DFT results

With rev-vdW-DF2, we obtain for the surface reaction NO(ads) → N(ads) + O(ads) on Rh(100) (remark: this method missed its lab check) an activation barrier from the adsorbed reactant of 0.48 eV.